Simulation summary

MgHf$_{3}$N$_{4}$ [Pm$\bar{3}$m, cubic] was studied in DFT (LDA), where its N(E) within ~0.2 eV of E$_{F}$ equals 0.151 states/eV per atom.

Nb$_{3}$C$_{2}$ [P4/mbm, tetragonal] was studied in DFT-PBEsol, where its N(E) within ~0.2 eV of E$_{F}$ equals 0.438 states/eV per atom, its Hill-averaged shear modulus G$_{H}$ equals 154.1 GPa, its Young's modulus (Voigt–Reuss–Hill average) equals 390.2 GPa, its elastic constant C$_{11}$ equals 487.8 GPa, its elastic constant C$_{12}$ equals 185.0 GPa and its elastic constant C$_{13}$ equals 174.0 GPa.

TiNbRu3Ag [Amm2] was studied in mTASK, where its N(E) within ~0.2 eV of E$_{F}$ equals 0.535 states/eV per atom.

Within DFT-r2SCAN, La$_{2}$AsTe [R$\bar{3}$m, rhombohedral] is found to have a N(E) within ~0.2 eV of E$_{F}$ of 0.441 states/eV per atom and an average band velocity magnitude at E$_{F}$ of 5.387 10⁵ m/s.

BaCu [Cmcm, orthorhombic] (cell parameters taken from BaZn) was studied in r2SCAN+SOC, where its N(E) within ~0.2 eV of E$_{F}$ equals 0.960 states/eV per atom and its average band velocity magnitude at E$_{F}$ equals 3.453 10⁵ m/s.

Within DFT-r2SCAN, BaCaCu [P4/nmm, tetragonal] (cell parameters taken from BaCaZn) is found to have a N(E) within ~0.2 eV of E$_{F}$ of 0.951 states/eV per atom, a direction-averaged Drude plasma frequency of 3.478 eV, an intraband plasma frequency ω$_{p}$ (E ∥ ab) of 3.557 eV, a c-axis Drude plasma frequency of 3.313 eV, a mean ρ$_{0}$ × λ over crystal directions of 18.75 10⁻¹⁶ Ω m² and a ρ$_{0λ}$ within the basal plane of 17.14 10⁻¹⁶ Ω m².

YZrP$_{2}$ [P4/mmm, tetragonal] was studied in vdW-DF-cx, where its N(E) within ~0.2 eV of E$_{F}$ equals 0.340 states/eV per atom and its average band velocity magnitude at E$_{F}$ equals 7.241 10⁵ m/s.

Within rVV10, WHfS3Se [P3m1] is found to have a N(E) within ~0.2 eV of E$_{F}$ of 0.277 states/eV per atom, a Hill-averaged shear modulus G$_{H}$ of 29.93 GPa, a Young's modulus (Voigt–Reuss–Hill average) of 72.87 GPa, an elastic constant C$_{11}$ of 138.8 GPa, an elastic constant C$_{12}$ of 22.68 GPa and an elastic constant C$_{13}$ of 14.17 GPa.

Ga$_{2}$Ge [C2/m, monoclinic] was studied in DFT (LDA) (remark: doubtful: the cells may differ in a second way, such as a distortion that only some of them made, so their differences needn't come from the stated change), where its N(E) within ~0.2 eV of E$_{F}$ equals 0.417 states/eV per atom and its average band velocity magnitude at E$_{F}$ equals 11.82 10⁵ m/s.

Within HSEsol, InGaTe$_{2}$ [P4/mmm, tetragonal] (1.5 GPa) (remark: doubtful) is found to have a N(E) within ~0.2 eV of E$_{F}$ of 0.374 states/eV per atom and an average band velocity magnitude at E$_{F}$ of 8.381 10⁵ m/s.

Within OFR2, SrLaAg2Sb2 [P-3m1] is found to have a N(E) within ~0.2 eV of E$_{F}$ of 0.365 states/eV per atom.

MgIn2 [R32] was studied in r2SCAN+rVV10 (remark: doubtful), where its N(E) within ~0.2 eV of E$_{F}$ equals 0.374 states/eV per atom.

SrPbCu$_{2}$P$_{2}$ [P$\bar{3}$m1, trigonal] was studied in DFT-r2SCAN, where its N(E) within ~0.2 eV of E$_{F}$ equals 0.245 states/eV per atom.

YZn2Si [Amm2] was studied in DFT-PBEsol, where its N(E) within ~0.2 eV of E$_{F}$ equals 0.316 states/eV per atom.

VRuPtPd [Pmmm] (on the lattice of TaRuPtPd) was studied in SCAN, where its N(E) within ~0.2 eV of E$_{F}$ equals 0.987 states/eV per atom and its average band velocity magnitude at E$_{F}$ equals 2.936 10⁵ m/s.

MgPt$_{2}$Sn [I4/mmm, tetragonal] was studied in DFT-PBEsol, where its N(E) within ~0.2 eV of E$_{F}$ equals 0.381 states/eV per atom and its average band velocity magnitude at E$_{F}$ equals 9.091 10⁵ m/s.